Calculated properties

Task: estimate the HSE06 on r2SCAN geometries result for a Zn atom (bonded to 4 O; 3.87 Å from the defect) at an O vacancy holding one H (charge -1; as H on metal; the missing O was bonded to 2 In and 1 Ga; nearest metals In at 1.9 Å, Ga at 1.9 Å, In at 2.1 Å, Zn at 3.9 Å and Zn at 3.9 Å) in amorphous InGaZnO4 of low density (5.53 g/cm³) (remark: such values missed their lab check; a learned potential made the glass; metals trap two of the electrons, and in HSE06 such forms are almost never as stable as charge +1).
Answer: quadrupole coupling C_Q of ⁶⁷Zn 24.6 MHz